At the harmonic transition-state theory on r2SCAN+rVV10//rev-vdW-DF2 level, Ir(CH2CHCH2)3* → Ir(CH2CHCH2)2(CH2CHCH)* + H* on Ir(111) precovered with 7.4 O/nm² (periodic surface cell of 1.61 square nanometres) (remark: the same calculation in rev-vdW-DF2 missed its lab check on clean surfaces' barriers; the barrier may be too low, as DFT didn't follow the whole path; any barrier to entering the layer is left out; may be too fast, as any rise to the separated fragments isn't counted) shows a decadic logarithm of the reactive sticking coefficient at 300 °C in the absence of blocking by the layer of 0.0. At the harmonic transition-state theory on optB88-vdW//rev-vdW-DF2 level, MoO2Br2* → MoOBr2* + O* on Mo(321) already carrying 7.2 × 10¹⁴ CO/cm² (periodic surface cell of 1.11 square nanometres) (remark: the same calculation in rev-vdW-DF2 missed its lab check on clean surfaces' barriers; the layer rearranges into a higher form than its reference, and a lower one may exist; may be too fast, as any rise to the separated fragments isn't counted) shows a decadic logarithm of the reactive sticking coefficient at 300 °C in the absence of blocking by the layer of 0.0.